Task: estimate the PET-OMAD-S (machine-learned potential) result for In substituting for Si in Y4SiAsS2 in P2/m (1 in 4).
Answer: substitution energy E$_{sub}$ 1.64 eV